Calculated properties

Task: estimate the RPBE ΔSCF on r²SCAN+rVV10 geometries result for a surface Ru atom (bonded to 2 H and 9 Ru, and to Si of the adsorbate; 0.1 Å above the adsorbate-free surface's top heavy atom; one of 2 alike) beside intact adsorbed SiF2 on Ru(0001) slab with H adatoms in threefold fcc sites at full monolayer coverage (coverage 0.99 × 10¹⁴ cm⁻²) (remark: its lab check passed, but had no case like this; a bond of the surface opens).
Answer: Ru 3d5/2 binding energy (referenced to the Fermi level, calibrated to one measured line) 279.78 eV and Ru 3d5/2 BE shift from the substrate signal -0.22 eV